SevenNet-l3i5 (machine-learned potential) gives the (100) face of PtIr8 (I4/mmm, #139) (16.3 Å film) a surface energy σ of 2.52 J/m².
r2SCAN+SOC gives manganese incorporated on the iridium sublattice in A15 IrNb3 (1 in 8) a density of electronic states g(E) within roughly 0.4 eV on either side of the Fermi level of 0.646 states/eV per atom.
HSE predicts that O substituting for F in KAgF4 (I4/mcm) (3.12% O) has an a-axis lattice constant of 6.011 angstrom, a lattice parameter c of 11.58 angstrom, a mean shortest interatomic distance from the doping site of 1.885 angstrom and a relative change in mean atomic volume of 0.510 %.
r²SCAN gives AgPt3 (P-6m2, #187) a density of electronic states g(E) within roughly 0.4 eV on either side of the Fermi level of 1.037 states/eV per atom.
HSE gives lead incorporated on the bismuth sublattice (3-fold site) in Bi2OS2 (Cmc2_1, #36) (1 in 12) (remark: doubtful: it includes the strain energy of another functional's geometry) a substitutional energy of 1.01 eV.
DFT-LDA predicts that an ultrathin sheet of ordered Hf0.25Zr0.5Ti0.25S2 (Pm, #6) (1 layer) has an EA of 5.79 eV.
GGA-PBEsol predicts that the (010) surface of CdSbO2Cl (P21/m) (6.0 Å film) has a VBM depth below vacuum of 5.96 eV.
GGA-PBEsol predicts that the (100) face of Zn2Ag2Ba (I4/mmm, #139) (7.1 Å film) has an electron work function of 3.31 eV.
DFT-LDA predicts that molybdenum incorporated on the titanium sublattice in GaTi2N (P6_3/mmc, #194) (1 in 16) (remark: doubtful: it includes the strain energy of another functional's geometry) has a substitutional energy of 1.89 eV.
r²SCAN predicts that neutral sulfur on the tellurium site (site 3 of 3) in ZnCd5S3Te3 (Cm, #8) (36-atom cell, from the pure elements) has an E_form of -0.44 eV.
r²SCAN gives the (100) surface of Na2UO4 (Pbam) (8.5 Å film) a VBM depth below vacuum of 5.99 eV.
HISS+SOC predicts that the (100) face of SnHgTl2Te4 (I-42m, #121) (4.2 Å film) (remark: doubtful: it includes the strain energy of another functional's geometry) has a surface energy σ of 0.19 J/m².
HSE predicts that neutral barium on the lanthanum site in FeLaBaO4 (I4mm, #107) (35-atom cell) has a total spin magnetic moment of the cell of 24 Bohr magnetons and a highest spin moment of any atom of 4.061 Bohr magnetons.
rVV10 predicts that an ultrathin sheet of Mn2GeBr6 (C2/m, #12) (1 layer) has a VBM depth below vacuum of 6.15 eV.
MACE-MPA-0 (machine-learned potential) gives Pt3Pd3S11Cl (Cm) (close pair) (remark: doubtful: it includes the strain energy of another functional's geometry) a pairwise interaction energy ΔE_int (positive = repulsive) of 0.227 eV.
HSE12s predicts that the (101) face of MnRbP (P4/nmm, #129) (14.5 Å film) has a density of electronic states g(E) within roughly 0.2 eV on either side of the Fermi level of 0.340 states/eV per atom and a highest spin moment of any atom of 4.156 Bohr magnetons.
PBEsol+D3 predicts that ordered Sn0.5Ge0.5TeS (C2, #5) has an E_mix (ref. SnGeS4 and SnGeTe4, both I-4) of 25.39 meV/atom.
HSE predicts that GaAg2Ti (P4/mmm, #123) has a computed band gap of 0.00 eV.
HSE gives the (11-20) face of ordered Sn0.8Ge0.2Te (R-3m, #166) (8.8 Å film) a VBM depth below vacuum of 4.57 eV.
r2SCAN+SOC predicts that the (001) face of ZnLa2Ca (Immm, #71) (18.4 Å film) has a density of electronic states g(E) within roughly 0.2 eV on either side of the Fermi level of 1.244 states/eV per atom.
GGA-PBEsol predicts that a (101) surface slab of GaRuSr (about 8 Å thick (on the ordered crystal's own axes), with Al for the outermost Ga) has a mean nearest-neighbour distance of 2.614 angstrom, a z_max − z_min of the atomic positions of 6.605 angstrom and a nearest-neighbour separation between a substitutional atom and the host film of 2.454 angstrom.
HSE predicts that a neutral Tl-on-Bi antisite (site 2 of 3) in Cs4TlBi3 (Pmm2) (32-atom cell) has a density of electronic states g(E) within roughly 0.4 eV on either side of the Fermi level of 0.325 states/eV per atom.
r²SCAN gives ordered BeSnP0.5As1.5 (C2, #5) a computed max. energy gap near EF of 0.993 eV and a computed energy of the lowest unoccupied state relative to the highest occupied state of 0.993 eV.
HSE gives the (11-20) face of TlYGeBr6 (P312, #149) (10.8 Å film) a computed band gap of 4.10 eV.